| crystal | case | theory | remark | Gibbs energy of reaction at 25 °C [kJ/mol] |
|---|---|---|---|---|
| the aqueous reaction HF + Mo(O)2(OH)(OMo(O)2(OH)) → Mo(O)2F(OH) + Mo(O)2(OH)2 | undissociated molecules at 1 mol/L in pure water, no explicit solvent | ωB97M-V/C-PCM//B3LYP-D4 | checked against only a few measurements | -13.3 |